As measured, SiO2 (α-tridymite) has a formation enthalpy of -909.06 kJ/mol (298 K).
Task: estimate the LDA result for SiO<sub>2</sub> (C2/c).
Answer: formation enthalpy -3.0 eV per atom

Q: What does PET-OMat-S (machine-learned potential) give for Au<sub>4</sub>PbGeP<sub>4</sub> (Amm2)?
A: The formation enthalpy is -0.1 eV per atom.

Q: What does SevenNet-0 (machine-learned potential) give for MoRhIr<sub>2</sub> (P3m1)?
A: The formation enthalpy is -0.1 eV per atom.

Task: estimate the r2SCAN result for Ga2AlAsSb2 (P3m1).
Answer: formation enthalpy -0.3 eV per atom

Task: estimate the WC result for AgCuNiSn (F-43m).
Answer: formation enthalpy 0.1 eV per atom

Task: estimate the SevenNet-l3i5 (machine-learned potential) result for Ba<sub>2</sub>LuAg<sub>3</sub>O<sub>6</sub> (P4/mmm).
Answer: formation enthalpy -1.6 eV per atom

Q: What does PBE give for ordered Na<sub>0.5</sub>Li<sub>0.5</sub>ScO<sub>2</sub> (C2/m)?
A: The formation enthalpy is -2.9 eV per atom.

Q: What does PBE give for Cd2Al3InSe8 (C2) (remark: doubtful: it includes the strain energy of another functional's geometry)?
A: The formation enthalpy is -0.7 eV per atom.

Task: estimate the r2SCAN result for Zr3Ta3Sb4 (Amm2) (remark: doubtful: it includes the strain energy of another functional's geometry).
Answer: formation enthalpy -0.2 eV per atom

Q: What does PBEsol give for ScGaO3 (I4/mcm)?
A: The formation enthalpy is -2.5 eV per atom.

Task: estimate the PBE result for Mn<sub>3</sub>CoB<sub>4</sub> (Pm) (remark: doubtful: it includes the strain energy of another functional's geometry).
Answer: formation enthalpy -0.4 eV per atom

Task: estimate the PW91 result for Ag5CuSn2 (Pmm2).
Answer: formation enthalpy 0.0 eV per atom

Task: estimate the PBE result for Ni<sub>3</sub>Cu<sub>3</sub>InBi (Pm) (remark: doubtful: it includes the strain energy of another functional's geometry).
Answer: formation enthalpy 0.1 eV per atom

Task: estimate the PBE+D3(BJ) result for GeMoAs<sub>2</sub>F<sub>4</sub> (Amm2).
Answer: formation enthalpy -1.1 eV per atom

Task: estimate the r2SCAN result for Ba<sub>3</sub>Hf<sub>2</sub>SnO<sub>9</sub> (P4/mmm) (remark: doubtful: it includes the strain energy of another functional's geometry).
Answer: formation enthalpy -3.3 eV per atom

Task: estimate the PBE+D3(BJ) result for MoReS<sub>2</sub>Se<sub>2</sub> (P3m1).
Answer: formation enthalpy -0.6 eV per atom